Simulation summary

* InGaZnO4 (amorphous, low density, 4.75 g/cm³), O atom (bonded to 2 In and 2 Zn; 2.70 Å from the defect) at an O vacancy holding one H (charge +1; as H on metal; the missing O was bonded to 1 In and 3 Zn; nearest metals Zn at 1.9 Å, In at 1.9 Å, Zn at 2.0 Å, Zn at 3.1 Å and Zn at 3.2 Å): HSE06 on r2SCAN geometries (remark: such values missed their lab check; a learned potential made the glass) nuclear quadrupole coupling constant C_Q of ¹⁷O -2.68 MHz
* amorphous In-Ga-Zn-O (In:Ga:Zn = 2:1:1), O atom (bonded to 1 In, 1 Ga and 1 Zn; 2.45 Å from the defect) at interstitial H (charge -1; as H on metal; nearest metals Zn at 1.6 Å, Ga at 1.8 Å, In at 3.0 Å, In at 3.2 Å and Zn at 3.3 Å): HSE06 on r2SCAN geometries (remark: such values missed their lab check; a learned potential made the glass; usually not the lowest form at this charge) nuclear quadrupole coupling constant C_Q of ¹⁷O 5.38 MHz
* amorphous In-Ga-Zn-O (In:Ga:Zn = 4:2:3), O atom (bonded to 1 In, 1 Ga and 1 Zn; 3.67 Å from the defect) at interstitial H (charge -1; as H on metal; nearest metals In at 1.8 Å, Zn at 1.8 Å, Ga at 2.8 Å, In at 2.9 Å and Zn at 3.0 Å): LAK on r2SCAN geometries (remark: such values missed their lab check; a learned potential made the glass; usually not the lowest form at this charge) nuclear quadrupole coupling constant C_Q of ¹⁷O 3.97 MHz
* amorphous In-Ga-Zn-O (In:Ga:Zn = 3:2:1), O atom (bonded to 1 In and 2 Ga; 2.59 Å from the defect) at an O vacancy holding one H (charge -1; as H on metal; the missing O was bonded to 3 In and 1 Ga; nearest metals Ga at 2.0 Å, In at 2.3 Å, In at 2.3 Å, In at 2.8 Å and Zn at 3.5 Å): DFT (r2SCAN) (remark: such values missed their lab check; a learned potential made the glass; it may ionize in a larger cell; metals trap two of the electrons, and in HSE06 such forms are almost never as stable as charge +1; includes a lasting rearrangement of the glass; the sign means little, as η is near 1) nuclear quadrupole coupling constant C_Q of ¹⁷O -4.48 MHz, quadrupolar asymmetry parameter η_Q 0.97
* a-In-Ga-O (cation ratio In:Ga = 3:1), O atom (bonded to 2 In and 1 Ga; 2.48 Å from the defect) at interstitial H (charge -1; as H on metal; nearest metals Ga at 1.7 Å, In at 1.7 Å, Ga at 2.6 Å, In at 2.9 Å and In at 3.4 Å): DFT (r2SCAN) (remark: such values missed their lab check; a learned potential made the glass; usually not the lowest form at this charge; includes a lasting rearrangement of the glass) nuclear quadrupole coupling constant C_Q of ¹⁷O 5.75 MHz, quadrupolar asymmetry parameter η_Q 0.67
* amorphous In-Ga-Zn-O (In:Ga:Zn = 3:1:1), O atom (bonded to 2 In and 1 Ga; 2.93 Å from the defect) at interstitial H (charge +1; as a hydroxyl; nearest metals In at 2.6 Å, In at 2.6 Å, In at 3.0 Å, Ga at 3.2 Å and In at 3.8 Å): HSE06 on r2SCAN geometries (remark: such values missed their lab check; a learned potential made the glass) nuclear quadrupole coupling constant C_Q of ¹⁷O 6.18 MHz
* amorphous In-Ga-Zn-O (In:Ga:Zn = 1:3:2), O atom (bonded to 2 Ga and 1 Zn; 3.64 Å from the defect) at interstitial H (charge +1; as a hydroxyl; nearest metals Zn at 2.4 Å, Ga at 2.4 Å, In at 2.7 Å, Zn at 3.1 Å and In at 3.1 Å): DFT (r2SCAN) (remark: such values missed their lab check; a learned potential made the glass) nuclear quadrupole coupling constant C_Q of ¹⁷O 5.59 MHz, quadrupolar asymmetry parameter η_Q 0.57
* amorphous In-Ga-Zn-O (In:Ga:Zn = 2:2:1), O atom (bonded to 1 In, 2 Ga and 1 Zn at 1.87 to 2.23 Å), no defects, quench #4: HSE06 on r2SCAN geometries (remark: such values missed their lab check; a learned potential made the glass) nuclear quadrupole coupling constant C_Q of ¹⁷O 3.39 MHz
* amorphous In-Ga-Zn-O (In:Ga:Zn = 3:1:2), O atom (bonded to 3 In and 1 Zn; 2.52 Å from the defect) at interstitial H (charge -1; as a hydroxyl; nearest metals Ga at 2.4 Å, In at 2.6 Å, Zn at 2.7 Å, In at 2.7 Å and In at 2.9 Å): LAK on r2SCAN geometries (remark: such values missed their lab check; a learned potential made the glass; metals trap two of the electrons, and in HSE06 such forms are almost never as stable as charge +1; includes a lasting rearrangement of the glass) nuclear quadrupole coupling constant C_Q of ¹⁷O 2.99 MHz
* amorphous Ga2O3, O atom (bonded to 3 Ga at 1.89 to 1.94 Å) (the lower in coupling of 2 such), defect-free, quenched sample 3: LAK on r2SCAN geometries (remark: such values missed their lab check; a learned potential made the glass) nuclear quadrupole coupling constant C_Q of ¹⁷O 5.28 MHz